Simulation summary

Q: What does PBE+D3(BJ) give for a sheet of InGaSe2 (P63mc) (3 layers)?
A: The cleaving energy is 0.30 J/m^2.